We ran DFT (r2SCAN) on monoclinic calcium dodecahydro-closo-dodecaborate (space group C2/c) and found that its εs is 6.
We ran r2SCAN + SOC on electrons in RbSr2Nb3O10 (space group P4/mmm) and found that its thermoelectric power (TEP) at 300 K with doping of 1e+18 per cubic centimetre is -434 μV K⁻¹, its thermoelectric power (TEP) at 300 K with doping of 1e+19 per cubic centimetre is -235 μV K⁻¹ and its thermoelectric power (TEP) at 300 K with doping of 1e+20 per cubic centimetre is -58 μV K⁻¹.
When monoclinic VAgBaS4 (space group P21/m) is calculated with r2SCAN + SOC (remark: The undoped crystal's own electrons and holes change the coefficient by 10 μV/K or more up to 10¹⁸ per cm³ at 900 K, and the second set's often at heavier doping and lower temperature too. Those values hang on the gap, and on giving electrons and holes the same relaxation time. r2SCAN usually makes a gap too narrow. HSE06 gives these bands a gap of 1.83 eV), the intrinsic carrier concentration at 600 K is 5.1e+15 cm^-3 and the intrinsic carrier concentration at 900 K is 4.5e+17 cm^-3.
When Ti3B2 (space group P4/mbm) is calculated with DFT (r2SCAN), the percent change in lattice parameter a per 1% change in volume is 0.30 and the relative change in cell parameter c (%) for a relative volume change of 1% is 0.40.
When orthorhombic NiSc3C4 (space group Immm) is calculated with DFT (r2SCAN), the room-temperature resistivity is 35 μΩ cm.
We ran r2SCAN+rVV10 on MgHg2Se2S (space group Cmc21) (remark: without LO-TO splitting) and found that its ω_max(Γ) is 362 cm⁻¹.
We ran r2SCAN+rVV10 on orthorhombic Al2BaTe2Se2 (space group Cccm) (at a temperature of 600 K) and found that its median mean free path (MFP) of heat-conducting phonons is 7.2 nm, its median vg of heat-carrying phonons is 1.5 km s⁻¹ and its median τph (heat carriers) is 4.2 ps.
We ran r2SCAN + SOC on electrons as charge carriers in monoclinic SnHgAg2TeS3 (space group Cm) (remark: The undoped crystal's own electrons and holes change the coefficient by 10 μV/K or more up to 10¹⁸ per cm³ at 300 K, up to 10¹⁹ at 600 K and up to 10¹⁹ at 900 K, and the second set's often at heavier doping and lower temperature too. Those values hang on the gap, and on giving electrons and holes the same relaxation time. r2SCAN usually makes a gap too narrow. HSE06 gives these bands a gap of 0.66 eV) and found that its (S²σ/τ)_max at T = 600 K subject to abs(S) ≥ 100 μV/K is 2.6 ×10¹⁰ W/(m K² s) and its (S²σ/τ)_max at T = 900 K subject to abs(S) ≥ 100 μV/K is 5.4 ×10¹⁰ W/(m K² s).
We ran DFT (r2SCAN) on CuNiSbS3 (space group P212121) and found that its maximum thickness-shear electromechanical coupling coefficient k² is 0.2 %, its maximum effective transverse piezoelectric coefficient e31,f is 0.17 C/m2 and its (e31,f²/ε)_max is 0.14 GPa.
When hole-type charge carriers in monoclinic CdPbOCl2 (space group P21/c) is calculated with r2SCAN + SOC, the (S²σ/τ)_max at T = 300 K is 7.5 ×10¹⁰ W/(m K² s), the (S²σ/τ)_max at T = 600 K is 11 ×10¹⁰ W/(m K² s) and the (S²σ/τ)_max at T = 900 K is 12 ×10¹⁰ W/(m K² s).
We ran DFT (r2SCAN) on orthorhombic gallium (space group Cmcm) and found that its percent change in lattice parameter a per 1% change in volume is 0.32, its Δb/b (%) per 1% ΔV/V is 0.24 and its relative change in cell parameter c (%) for a relative volume change of 1% is 0.44.
When electrons as charge carriers in 2H-molybdenum diselenide is calculated with r2SCAN + SOC (remark: The undoped crystal's own electrons and holes change the coefficient by 10 μV/K or more up to 10¹⁸ per cm³ at 900 K, and the second set's often at heavier doping and lower temperature too. Those values hang on the gap, and on giving electrons and holes the same relaxation time. r2SCAN usually makes a gap too narrow. HSE06 gives these bands a gap of 1.46 eV), the thermoelectric power (TEP) at 900 K with doping of 1e+18 per cubic centimetre is -629 μV K⁻¹, the thermoelectric power (TEP) at 900 K with doping of 1e+19 per cubic centimetre is -583 μV K⁻¹, the thermoelectric power (TEP) at 900 K with doping of 1e+20 per cubic centimetre is -388 μV K⁻¹ and the thermoelectric power (TEP) at 900 K with doping of 1e+21 per cubic centimetre is -196 μV K⁻¹.
When electrons as charge carriers in monoclinic PtAgF5 (space group C2/c) is calculated with r2SCAN + SOC (remark: The undoped crystal's own electrons and holes change the coefficient by 10 μV/K or more up to 10¹⁹ per cm³ at 600 K and up to 10²⁰ at 900 K, and the second set's often at heavier doping and lower temperature too. Those values hang on the gap, and on giving electrons and holes the same relaxation time. r2SCAN usually makes a gap too narrow. HSE06 gives these bands a gap of 1.82 eV), the (S²σ/τ)_max at T = 300 K is 22 ×10¹⁰ W/(m K² s), the (S²σ/τ)_max at T = 600 K is 34 ×10¹⁰ W/(m K² s) and the (S²σ/τ)_max at T = 900 K is 42 ×10¹⁰ W/(m K² s).
When orthorhombic CuS2F (space group C2221) is calculated with r2SCAN + SOC (remark: The undoped crystal's own electrons and holes change the coefficient by 10 μV/K or more up to 10²¹ per cm³ at 300 K, up to 10²¹ at 600 K and up to 10²¹ at 900 K, and the second set's often at heavier doping and lower temperature too. Those values, of which some even have their sign reversed, hang on the overlap, and on giving electrons and holes the same relaxation time. r2SCAN can close a real gap. HSE06 gives these bands no gap), the Seebeck tensor component Scc at 300 K without doping is -16 μV K⁻¹, the Seebeck tensor component Scc at 600 K without doping is -31 μV K⁻¹ and the Seebeck tensor component Scc at 900 K without doping is -44 μV K⁻¹.
We ran r2SCAN + SOC on AgBiMo2O8 (space group I-4m2) and found that its relaxation-time-normalized electrical conductivity of the undoped crystal at 900 K is 0.00011 ×10¹⁸ per Ω m s.
When orthorhombic K3YB2O6 (space group Pnnm) is calculated with DFT (r2SCAN), the volume per atom is 15 Å^3/atom.
When monoclinic Sn3TeSeS (space group P21/m) is calculated with HSE06 + SOC, the S (undoped, third-best conducting axis, 300 K) is -852 μV K⁻¹, the S (undoped, third-best conducting axis, 600 K) is -455 μV K⁻¹ and the S (undoped, third-best conducting axis, 900 K) is -339 μV K⁻¹.
When monoclinic gallium tantalate (space group C2/m) is calculated with DFT (r2SCAN) (remark: without LO-TO splitting), the ω_max(Γ) is 942 cm⁻¹.
We ran r2SCAN + SOC on electrons as charge carriers in orthorhombic Sn2Pd2NbY (space group Pmn21) (remark: The undoped crystal's own electrons and holes change the coefficient by 10 μV/K or more up to 10¹⁹ per cm³ at 600 K and up to 10²⁰ at 900 K, and the second set's often at heavier doping and lower temperature too. Those values hang on the gap, and on giving electrons and holes the same relaxation time. HSE06 gives these bands a gap of 0.54 eV) and found that its (S²σ/τ)_max at T = 300 K is 9.1 ×10¹⁰ W/(m K² s), its (S²σ/τ)_max at T = 600 K is 25 ×10¹⁰ W/(m K² s) and its (S²σ/τ)_max at T = 900 K is 39 ×10¹⁰ W/(m K² s).
We ran DFT (r2SCAN) on Sc2AsSe (space group P63/mmc) and found that its ρ (I ∥ a) at 300 K is 20 μΩ cm and its resistivity ρc at T = 300 K is 77 μΩ cm.
We ran r2SCAN + SOC on hole-type charge carriers in trigonal scandium oxysulfide (space group P-3m1) and found that its thermoelectric power (TEP) at 600 K with doping of 1e+18 per cubic centimetre is 680 μV K⁻¹, its thermoelectric power (TEP) at 600 K with doping of 1e+19 per cubic centimetre is 482 μV K⁻¹, its thermoelectric power (TEP) at 600 K with doping of 1e+20 per cubic centimetre is 286 μV K⁻¹ and its thermoelectric power (TEP) at 600 K with doping of 1e+21 per cubic centimetre is 103 μV K⁻¹.
We ran HSE06 + SOC on hole-type charge carriers in orthorhombic AgYSrSe2S (space group Cmcm) and found that its thermoelectric power (TEP) at 600 K with doping of 1e+18 per cubic centimetre is 596 μV K⁻¹, its thermoelectric power (TEP) at 600 K with doping of 1e+19 per cubic centimetre is 400 μV K⁻¹, its thermoelectric power (TEP) at 600 K with doping of 1e+20 per cubic centimetre is 216 μV K⁻¹ and its thermoelectric power (TEP) at 600 K with doping of 1e+21 per cubic centimetre is 88 μV K⁻¹.
When hole-type charge carriers in cubic mercuric telluride (space group F-43m) is calculated with HSE06 + SOC, the thermoelectric power (TEP) at 600 K with doping of 1e+18 per cubic centimetre is -44 μV K⁻¹, the thermoelectric power (TEP) at 600 K with doping of 1e+19 per cubic centimetre is 75 μV K⁻¹, the thermoelectric power (TEP) at 600 K with doping of 1e+20 per cubic centimetre is 136 μV K⁻¹ and the thermoelectric power (TEP) at 600 K with doping of 1e+21 per cubic centimetre is 52 μV K⁻¹.
We ran DFT (r2SCAN) on monoclinic Na3SiO3(OH)·H2O (space group P21/c) and found that its high-frequency relative permittivity is 2.33, its ε0 − ε∞ is 3.38, its index of refraction is 1.53, its birefringence Δn is 0.036, its normal-incidence reflectivity from ε∞ is 0.043 and its αel is 9.11 Å³ per formula unit.
When holes in BiSbS3 (space group Pnma) is calculated with r2SCAN + SOC (remark: The undoped crystal's own electrons and holes change the coefficient by 10 μV/K or more up to 10¹⁸ per cm³ at 900 K, and the second set's often at heavier doping and lower temperature too. Those values hang on the gap, and on giving electrons and holes the same relaxation time. r2SCAN usually makes a gap too narrow. HSE06 gives these bands a gap of 1.39 eV), the thermoelectric power (TEP) at 300 K with doping of 1e+18 per cubic centimetre is 662 μV K⁻¹, the thermoelectric power (TEP) at 300 K with doping of 1e+19 per cubic centimetre is 464 μV K⁻¹, the thermoelectric power (TEP) at 300 K with doping of 1e+20 per cubic centimetre is 267 μV K⁻¹ and the thermoelectric power (TEP) at 300 K with doping of 1e+21 per cubic centimetre is 87 μV K⁻¹.
We ran DFT (r2SCAN) on SrCaNi2In4 (space group Amm2) and found that its Tc assuming an effective Coulomb repulsion μ* of 0.10 is 0.00 K and its Tc assuming an effective Coulomb repulsion μ* of 0.16 is 0.00 K.
When hole-type charge carriers in tetragonal InMg2CuS4 (space group I-42m) is calculated with r2SCAN + SOC, the thermoelectric power (TEP) at 900 K with doping of 1e+18 per cubic centimetre is 841 μV K⁻¹, the thermoelectric power (TEP) at 900 K with doping of 1e+19 per cubic centimetre is 650 μV K⁻¹, the thermoelectric power (TEP) at 900 K with doping of 1e+20 per cubic centimetre is 452 μV K⁻¹ and the thermoelectric power (TEP) at 900 K with doping of 1e+21 per cubic centimetre is 254 μV K⁻¹.
When HoPO4 (space group I41/amd) is calculated with hybrid DFT (HSE06), the high-frequency relative permittivity is 3.03, the index of refraction is 1.74, the birefringence Δn is 0.094, the normal-incidence reflectivity from ε∞ is 0.073 and the αel is 6.80 Å³ per formula unit.
We ran DFT (r2SCAN) on trigonal ZnMgSrF6 (space group P-31c) and found that its hull distance is 17 meV/atom, its cohesive energy of the solid is 4.68 eV atom⁻¹ and its ρ is 3.87 g cm⁻³.
When Cs2Ba2(CO3)3 (space group I213) is calculated with DFT (r2SCAN), the Raman shift of the strongest line is 1071 cm⁻¹, the percentage of the total Raman spectral area in the strongest line is 16, the scattering efficiency of the strongest Raman line is 26 ×10⁻⁹ per cm per sr, the spectrally integrated Raman efficiency (all bands) is 170 ×10⁻⁹ per cm per sr and the mean optical dielectric constant is 2.65.
We ran r2SCAN+rVV10 on monoclinic WSn2O5 (space group P21/c) (at a temperature of 300 K) and found that its 50% quantile of the κL-weighted phonon frequency distribution is 30 cm⁻¹ and its 90% quantile of the κL-weighted phonon frequency distribution is 185 cm⁻¹.
When SrPd2P2 (space group I4/mmm) is calculated with DFT (r2SCAN), the rms atomic displacement of strontium per Cartesian direction at 298 K is 0.082 Å, the rms atomic displacement of palladium per Cartesian direction at 298 K is 0.109 Å and the rms atomic displacement of phosphorus per Cartesian direction at 298 K is 0.081 Å.